According to DFT (r2SCAN), LaAu2GaAl (P4/nmm) has a states at the Fermi level of 0.53 per eV per atom.